{"compound": "Hf2ZnC", "system": "(10-10)-cut slab, about 8 Å thick (on the ordered crystal's own axes), with Pb for the outermost Zn", "method": "DFT-LDA", "remark": "doubtful", "density of states within about 0.2 eV of the Fermi level [states/eV per atom]": 0.544}
{"compound": "HfAgZn", "space_group": "P4/nmm", "method": "DFT (PBEsol)", "bulk modulus [GPa]": 117}
{"compound": "InSbSe2", "space_group": "R-3m, No. 166", "system": "(11-20) surface, 6.2 Å film", "method": "r2SCAN+rVV10+SOC", "ionization energy [eV]": 3.97}
{"compound": "Sn3Si13", "space_group": "Cm", "method": "DFT (r2SCAN)", "lattice constant a [Å]": 26.13, "lattice constant b [Å]": 3.992, "lattice constant c [Å]": 6.930}
{"compound": "Cd2HgS3", "space_group": "Cmc2_1, No. 36", "system": "(010) surface, 7.2 Å film", "method": "hybrid DFT (HSE06)", "calculated band gap [eV]": 2.28}
{"compound": "huntite-type YbAl3B4O12", "system": "point defect Va_{B} (q = 0) (site 2 of 2), 40-atom cell, from the pure elements", "method": "DFT (PBEsol)", "defect formation energy [eV]": 10.75}
{"compound": "Mn3Ge", "space_group": "P6_3/mmc, No. 194", "system": "point defect Ag_{Ge}, 25% Ag", "method": "TASK", "density of states within about 0.4 eV of the Fermi level [states/eV per atom]": 0.631, "spin polarisation near the Fermi level [%]": -39.50, "net spin moment of the cell [μB]": 39.01, "largest spin moment on one atom [μB]": 3.310}
{"compound": "SrLaIr2Ga2", "space_group": "P-3m1, No. 164", "system": "point defect Pt_{Ir}, 1 in 8", "method": "SCAN+rVV10", "remark": "doubtful: it includes the strain energy of another functional's geometry", "substitution energy [eV]": -1.19}
{"compound": "CaHgO2", "space_group": "R-3m, No. 166", "system": "(11-20) surface, 7.1 Å film", "method": "hybrid DFT (HSE06)", "calculated band gap [eV]": 3.96}
{"compound": "Ta6WMo", "space_group": "I4/mmm, No. 139", "system": "point defect W_{Mo} (q = 0), 32-atom cell", "method": "r2SCAN+SOC", "density of states within about 0.4 eV of the Fermi level [states/eV per atom]": 1.059}
{"compound": "Pb4SnS2Se3", "space_group": "Cm, No. 8", "method": "PET-OMat-S (machine-learned potential)", "volume [Å³/atom]": 28.4}
{"compound": "Zr3PdNi3As4", "space_group": "Pm, No. 6", "system": "point defect Pd_{Ni} (q = 0) (11-fold site), 33-atom cell, from the pure elements", "method": "SevenNet-l3i5 (machine-learned potential)", "defect formation energy [eV]": -0.11}
{"compound": "IrGe2", "space_group": "Fm-3m, No. 225", "system": "point defect Va_{Ge} (q = 0), 24-atom cell", "method": "DFT (r2SCAN)", "density of states within about 0.4 eV of the Fermi level [states/eV per atom]": 0.473}
{"compound": "CaRuO3", "space_group": "Cmcm, No. 63", "method": "vdW-DF2", "density of states within about 0.4 eV of the Fermi level [states/eV per atom]": 0.816}
{"compound": "VNi3", "space_group": "Pmmn, No. 59", "system": "(100) surface, 4.0 Å film", "method": "r2SCAN+rVV10", "work function [eV]": 5.15}
{"compound": "Hf3Zr2C3N2", "space_group": "Cm, No. 8", "system": "point defect H_{C} (site 1 of 3), 1 in 9", "method": "hybrid DFT (HSE06)", "remark": "doubtful", "substitution energy [eV]": 1.75}
{"compound": "Bi3SbS6", "space_group": "Cmc21", "system": "(110) surface, 8.5 Å film", "method": "hybrid DFT (HSE06)", "mean distance to the nearest neighbour [Å]": 2.512, "distance between the film's outermost nuclei [Å]": 6.853, "shortest distance between two atoms [Å]": 2.371}
{"compound": "Y3MnAlS7", "space_group": "P63", "system": "P substituting for S (site 3 of 3), 1 in 14", "method": "DFT (r2SCAN)", "remark": "not the ground state", "lattice constant a [Å]": 9.682, "lattice constant c [Å]": 6.157, "mean distance from the doped site to its 5 nearest neighbours [Å]": 2.703, "change in volume per atom [%]": -0.296}
{"compound": "Co4PtNi3", "space_group": "Pmma, No. 51", "method": "DFT (PBEsol)", "density of states within about 0.4 eV of the Fermi level [states/eV per atom]": 1.139, "spin polarisation near the Fermi level [%]": -67.30, "largest spin moment on one atom [μB]": 1.754}
{"compound": "CuGaSn2O6", "space_group": "R3", "system": "In substituting for Sn (site 2 of 2), 1 in 8", "method": "DFT (r2SCAN)", "lattice constant a [Å]": 5.308, "lattice constant c [Å]": 13.88, "mean distance from the doped site to its 6 nearest neighbours [Å]": 2.176, "change in volume per atom [%]": -0.051}
{"compound": "Al2PAs", "space_group": "Pmn21", "system": "(100) surface, 3.9 Å film", "method": "hybrid DFT (HSE06)", "ionization energy [eV]": 6.34}
{"compound": "RbCuZnS2", "space_group": "Cmme, No. 67", "method": "PET-MAD-S 1.6 (machine-learned potential)", "shear modulus (Hill average) [GPa]": 10.01, "Young's modulus (Hill average) [GPa]": 26.56, "highest zone-centre vibration of the computed cell [cm⁻¹]": 390.1, "Poisson's ratio (Hill average)": 0.327, "longitudinal speed of sound in a polycrystal [km/s]": 3.124, "transverse speed of sound in a polycrystal [km/s]": 1.585}
{"compound": "ZnIn2SeS3", "space_group": "Cm, No. 8", "method": "B1WC", "remark": "doubtful: it includes the strain energy of another functional's geometry", "energy of mixing from ZnIn2Se4 and ZnIn2S4 in the P-42m structure [meV/atom]": 2.239}
{"compound": "Zr2Sn3S3Se7", "space_group": "Cm, No. 8", "system": "atomically thin sheet, 2 layers", "method": "r2SCAN+D3(BJ)", "remark": "doubtful", "ionization energy [eV]": 6.24}
{"compound": "V5Mo7", "space_group": "C2/m", "method": "PET-OMAD-S (machine-learned potential)", "bulk modulus [GPa]": 223}
{"compound": "Nb2Rh", "space_group": "I4/mcm, No. 140", "system": "(101) surface, 8.0 Å film", "method": "HISS", "calculated band gap [eV]": 0.00}
{"compound": "K3CuC4N4", "space_group": "R3c", "system": "neutral K interstitial, 48-atom cell", "method": "DFT (PBEsol)", "largest shift of a host atom [Å]": 0.822}
{"compound": "Np2SO", "space_group": "P4/mmm, No. 123", "method": "LDA+U", "calculated band gap [eV]": 0.00}
{"compound": "Zr4NiCu", "space_group": "I422", "system": "Ta substituting for Zr, 1 in 16", "method": "DFT (r2SCAN)", "density of states within about 0.4 eV of the Fermi level [states/eV per atom]": 1.086}
{"compound": "VNbCSn", "space_group": "P-6m2, No. 187", "system": "(11-20) surface, 6.3 Å film", "method": "DFT (r2SCAN)", "mean distance to the nearest neighbour [Å]": 2.238, "distance between the film's outermost nuclei [Å]": 5.497, "shortest distance between two atoms [Å]": 1.951}
{"compound": "MgLa2Y", "space_group": "I-4m2, No. 119", "method": "HISS", "density of states within about 0.2 eV of the Fermi level [states/eV per atom]": 1.183, "mean Fermi velocity [10⁵ m/s]": 2.873}
{"compound": "WTaAs3", "space_group": "C2/m, No. 12", "system": "(100) surface, 11.0 Å film", "method": "hybrid DFT (HSE06)", "calculated band gap [eV]": 0.00}